HSE06 on r2SCAN geometries gives an O atom (bonded to 1 In, 1 Ga and 1 Zn; to 1 In, 1 Ga and 2 Zn without the defect; 1.64 Å from the defect) at interstitial H (charge -1; as a hydroxyl; nearest metals Zn at 2.2 Å, Zn at 2.4 Å, In at 2.8 Å, Ga at 2.9 Å and Zn at 3.1 Å) in amorphous InGaZnO4 (a-InGaZnO4) (remark: such values missed their lab check; a learned potential made the glass; metals trap two of the electrons, and in HSE06 such forms are almost never as stable as charge +1; includes a lasting rearrangement of the glass) a NQCC C_Q for ¹⁷O of -2.91 MHz.
transition-state theory on r2SCAN+rVV10 (no better than guessing on published processes) gives the initial uptake of MoCl5 after the inhibitor (dimethylamino)trimethylsilane (100 Pa; a full layer wherever it stays) on bare Mo(110) versus dried amorphous SiO2, with strained, exposed Si and 1.4 free OH per nm² (precursor pressure of 10 Pa) (remark: this method missed its lab check on sticking probabilities; first steps on ideal surfaces, not a film's selectivity; one patch of a glass that a learned potential made; the limits are for a further step that takes 1 s or no time; the slab has a lower form; this approach missed its lab check on selectivity; uptake on Mo(110) may be too high) a lower limit of log10 of the uptake rate on Mo(110) over that on dried SiO2 (400 °C) of 6.6, a lower limit of log10 of the uptake rate on Mo(110) over that on dried SiO2 (550 °C) of 6.2, a upper limit of log10 of the uptake rate on Mo(110) over that on dried SiO2 (400 °C) of 8.5 and a upper limit of log10 of the uptake rate on Mo(110) over that on dried SiO2 (550 °C) of 10.1.
a collision-limit estimate on ωB97M-V//PBE0-D3(BJ) predicts that the gas-phase reaction AlMe2 → AlMe + Me (remark: not checked against measurements) has an upper-bound log10 k(p→∞) at 200 °C, with k in s⁻¹ of -2.8, an upper-bound log10 k(p→∞) at 300 °C, with k in s⁻¹ of 0.6 and an upper-bound log10 k(p→∞) at 400 °C, with k in s⁻¹ of 3.0.
transition-state theory on ωB97M(2)//PBE0-D3(BJ) gives the gas-phase reaction Zr(OEt)4 + NH3 → Zr(NH2)(OEt)3 + EtOH (remark: not checked against measurements; the saddle lies below the separated products; the barrier from the reactants' complex may be much higher) a log10(k′/s⁻¹), with k′ the pseudo-first-order rate constant at 100 Pa co-reactant and 200 °C of -2.6, a log10(k′/s⁻¹), with k′ the pseudo-first-order rate constant at 100 Pa co-reactant and 300 °C of -1.8 and a log10(k′/s⁻¹), with k′ the pseudo-first-order rate constant at 100 Pa co-reactant and 400 °C of -1.1.
r2SCAN+rVV10 predicts that a C atom (bonded to 3 H and C; one of 2 alike) of intact adsorbed iPrOH on bare Cu(111) (coverage 1.14 per nm²) has a length of the shortest carbon–hydrogen bond of 1.09 Å, a d_max(C–H) of 1.10 Å, a d(C–C) of 1.51 Å and a height along the surface normal, measured from the adsorbate-free slab's topmost heavy atom of 3.4 Å.
PBE0-D3(BJ)//ωB97X-D3(BJ) predicts that the gas-phase dissociative electron attachment e⁻ + HCOF → CHF + O⁻ (remark: not checked against measurements) has a 0 K thermochemical limit for the reaction of 6.74 eV.
harmonic transition-state theory on r2SCAN+rVV10//rev-vdW-DF2 gives SiH4(ads) → SiH3(ads) + H(ads) on Mo(110) at a (CH3)3CN precoverage of 2.9 nm⁻² (A = 1.75 nm²) (remark: the same calculation in rev-vdW-DF2 missed its lab check on clean surfaces' barriers; an adsorbed state may be short-lived) a log10 kb (s⁻¹ per site, unit coverages) at 300 °C of 7.0.
RPBE predicts that ordered Mg-for-Si substitution (1 per 16 Si sites) in Si (elemental silicon) [Fd-3m] (electrically neutral F-43m cell of Si15Mg, tensile test along [111], fully relaxed apart from the imposed strain) has a true tensile stress at 15% strain of 12.9 GPa, a true tensile stress at 17.5% strain of 13.3 GPa, a true tensile stress at 18.8% strain of 13.1 GPa and a true tensile stress at 20% strain of 12.3 GPa.
RPBE on r2SCAN+rVV10 geometries gives a single Ni adatom on free-standing pristine graphene under 4% biaxial tensile strain (remark: not checked against measurements) a through-sheet diffusion barrier from where the atom lands of 5.47 eV.
r2SCAN+rVV10 predicts that the reaction HfCp(NMe2)3 → C11H22HfN3* + H* (by C-H scission; HfCp(NMe2)3 = (cyclopentadienyl)tris(dimethylamido)hafnium) at a full inhibitor layer of trimethylamine (bound by NMe3 → C3H8N* + ½ H2; 3.4 per nm²), less one molecule per cell, on bare W(110) (1.48 nm² cell) (remark: not checked against measurements) has a transition-state energy relative to the separated reactants of -0.15 eV, an ETS − EIS, with the adsorbed state as initial state (IS) of 0.92 eV, an inhibitor-induced shift in transition-state energy (inhibited minus uninhibited surface, each at its best site) of 3.06 eV and an energy of the adsorbed products relative to the separated reactants of -0.87 eV.
HSE06 on r2SCAN+rVV10 geometries predicts that polar orthorhombic (Pca21) Hf0.5Zr0.5O2 with Ge on 6.25% of the cation sites (coherent with the (111) plane of the polar phase at 0% biaxial strain, in its own most stable orientation, one SQS supercell (Hf15Zr15Ge2O64)) (remark: not checked against measurements) has a calculated energy band gap (counting any defect levels) of 5.6 eV.
r2SCAN+rVV10 gives one gold atom on free-standing monolayer 1H-WSe2 with oxygen in place of one selenium of the upper face (at the site where it settles coming from above, 81 atoms per repeat unit of the sheet) a highest occupied eigenvalue aligned to the electrostatic vacuum potential on the atom's side of -5.11 eV and a lowest unoccupied eigenvalue aligned to the electrostatic vacuum potential on the atom's side of -4.46 eV.
RPBE predicts that the Σ83 (119)[1-10] symmetric tilt grain boundary in rock-salt ZrN (remark: not checked against measurements) has a grain boundary energy per unit area of 1.847 J m⁻².
r2SCAN+rVV10 gives the etch step (*N)2(*NH)Si(OH) + HF(g) + H2O(g) → (*N)2(*NH)SiF + H2O(g) + H2O(g) (HF replacing OH, with H2O as the proton's relay) on (0001) face of beta-Si3N4 carrying 6.0 NH2 and 6.0 NH groups per square nanometer (in-plane cell area of 1.50 nm²) an E_HOMO (slab, before reaction, vs. vacuum) of -4.49 eV, a lowest unoccupied level of the slab relative to the vacuum level before reaction of -0.58 eV, a highest occupied orbital energy ε_HOMO of the slab relative to E_vac (post-step, any volatile product removed) of -4.42 eV and a vacuum-referenced energy of the slab's lowest unoccupied state after reaction and desorption of any volatile product of -0.57 eV.
scalar-relativistic MP2 gives a two-atom system of uncharged B and Ga in free space (lowest state found, referenced to the free atoms) (remark: not checked against measurements) a pair potential V(r) at r = 1.4 Å of 3.879 eV, a pair potential V(r) at r = 1.5 Å of 1.673 eV, a pair potential V(r) at r = 1.6 Å of 0.259 eV and a pair potential V(r) at r = 1.8 Å of -1.089 eV.
r2SCAN+rVV10 gives CO adsorbed on hydroxylated monoclinic HfO2(001), with 7.6 bridging OH per nm² (coverage 0.95 per nm², intact) a shortest C_ads–Hf_surf bond distance of 2.52 Å and a largest change in C-O bond length on adsorption of -0.002 Å.
rev-vdW-DF2 gives atomic H adsorbed on TiN(111), with a full layer of F in the places of the next N (adsorbate loading of 1.08 per nm²) (remark: an idealized termination; a bond of the surface opens) a shortest H_ads–Ti_surf bond distance of 1.78 Å.
r2SCAN+rVV10 gives the reaction N(surface) + H2O(g) + 1/2 H2(g) → O(surface) + NH3(g) on initially bare cubic TaN(100), after replacing 7.8 N per nm² by O (cell area 0.77 nm²) (remark: not checked against measurements; a rebuilt layer, which a real surface needn't reach; the starting surface has a lower form) a mean reaction energy between zero coverage and this coverage of -1.16 eV and an average reaction energy from 5.2 per nm² to this coverage of -1.42 eV.
RPBE on rescaled rev-vdW-DF2 geometries gives iodine replacing one host atom in the outermost plane of the titanium (0001) surface (I moves off-site on relaxation) (remark: the same calculation in rev-vdW-DF2 missed its lab check on pure metals; magnetic, but relaxed without spin; metastable, as a structure with a displaced host atom lies lower) an energy to replace one titanium atom with iodine, referred to gaseous HI less half a molecule of H2 and to solid titanium of -1.74 eV.
PBE0-D3(BJ)/SMD//B3LYP-D4 gives Ge–Si bond cleavage in Ge(SiH3)(OH)2-SiH3 (a cluster model of SiGe) by HCl in aqueous solution (with 3 extra waters treated explicitly, 1 mol L⁻¹ preassembled etchant, direct pathway involving no adduct) (remark: this method missed its lab check; the change with temperature is unreliable; ωB97M-V's barriers for Ge and SiGe are far above those from measured etch rates) a log10 of the Eyring rate constant per bond (s⁻¹) at 80 °C and 1 M preassociated etchant of -9.0.
LAK on r2SCAN geometries gives an O atom (bonded to 3 In; 2.66 Å from the defect) at an O vacancy holding two H (charge 0; as two H on metals; the missing O was bonded to 4 In; nearest metals In at 2.2 Å, In at 2.2 Å, In at 2.2 Å, In at 2.3 Å and In at 3.7 Å) in amorphous indium gallium zinc oxide with an atomic ratio of In:Ga:Zn = 4:1:1 (remark: such values missed their lab check; a learned potential made the glass; includes a lasting rearrangement of the glass) a NQCC C_Q for ¹⁷O of 4.35 MHz.
LAK on r2SCAN geometries predicts that an O atom (bonded to 1 In and 2 Ga; 2.97 Å from the defect) at interstitial H (charge +1; as a hydroxyl; nearest metals Ga at 2.4 Å, Ga at 2.5 Å, In at 2.5 Å, Ga at 2.8 Å and Ga at 2.9 Å) in amorphous In-Ga oxide (In:Ga = 1:5) (remark: such values missed their lab check; a learned potential made the glass) has a NQCC C_Q for ¹⁷O of 4.68 MHz.
ωB97X-D3(BJ) predicts that gaseous Y(OH)2⁻ (singlet, anion of: dihydroxoyttrium) has a ZPE correction of 0.626 eV, a smallest harmonic wavenumber of 100 cm^-1 and a highest harmonic frequency ω_max of 4020 cm^-1.
PBEsol ΔSCF on HSE06 geometries gives an O atom (bonded to 2 Si at 1.65 Å with an angle of 116°; 3.9 Å from the defect's centre; 4.2 Å into the amorphous SiO2 from the interface) at a Si dangling bond (backed by three C) with added F (charge 0; 0.5 Å into the amorphous SiO2 from the interface) in a stack of SiO2/4H-SiC(1-100) (remark: atoms' shifts narrowly missed their lab check; one small model of the interface) an EB(O 1s, with defect) − EB(O 1s, same atom without defect) of -0.08 eV, an initial-state O 1s binding energy shift relative to the same atom in the defect-free structure of -0.10 eV and a core-hole screening contribution to the O 1s shift with respect to the same atom in the absence of the defect of 0.02 eV.